Li2 O6 Te1 Zr1 in R3, rhombohedral was studied in PBE (remark: doubtful: it includes the strain energy of another functional's geometry), where its formation energy equals -1.98 eV per atom.

Within PET-OMat-S (machine-learned potential), MnCoPtNi in Pmmm is found to have a formation energy of -0.17 eV per atom.